First-principles data

[r2SCAN] B occupying a lattice site of Si with additional H near the interface between a film of SiO2 and its Si(001) substrate, distance from interface 1 into the Si: 7.8 Å (remark: one site in one model; not checked against measurements): binding energy E_b (> 0 if bound) with respect to the H interstitial 7.1 Å deep in Si, for E_F at the Si VBM = 0.91 eV, binding energy with respect to the hydrogen interstitial 7.1 Å deep in the silicon (positive when bound) for a Fermi level in the middle of the silicon band gap = 0.91 eV, hydrogen binding energy relative to its interstitial position 7.1 Å into the silicon (Fermi energy at the conduction-band minimum of Si, positive if favourable) = 0.54 eV